Crystal  Symmetry  System  Theory  Mean Fermi velocity vF [×10⁵ m/s]
Hf5Rh2In4  Pbam, #55  after r2SCAN structural relaxation, unit cell with c < a < b  LAK  5.64